DFT results

Within PBEsol on r²SCAN+rVV10 geometries, a free-standing (111) slab of monoclinic (P21/c) HfO<sub>2</sub> with 5 cation layers (both in-plane lattice parameters strained by -3%, bare faces) (remark: not checked against measurements) is found to have a surface energy γ (mean of both faces, relative to the equally strained crystal) of 1.3 J/m², an E − E<sub>bulk</sub>(monoclinic P21/c, unstrained) of 448.0 meV per cation, an E<sub>rel</sub> of the parent bulk at equal strain (ref. unstrained bulk m-phase, P21/c) of 74.8 meV per cation and an absolute electrostatic potential energy difference between the vacuum regions on either side of the slab of 0.00 eV.

Within one-shot HSE06 on r²SCAN+rVV10 orbitals and geometries, a free-standing ZrO<sub>2</sub> slab (parent phase: polar orthorhombic Pca21, orientation: (001), cation layers: 3) (polar axis along c, 2 H<sub>2</sub>O adsorbed on each surface and 1 H⁺ transferred from the positive to the negative surface per 27 Å² cell) (remark: not checked against measurements) is found to have a surface energy γ (mean of both faces, relative to the crystal and free H2O at 0 K) of -0.1 J/m², an E − E<sub>ref</sub> (ref.: bulk monoclinic P21/c with isolated H<sub>2</sub>O at 0 K) of 6.3 meV per cation and a bulk energy of the parent phase with respect to monoclinic P21/c bulk of 62.4 meV per cation.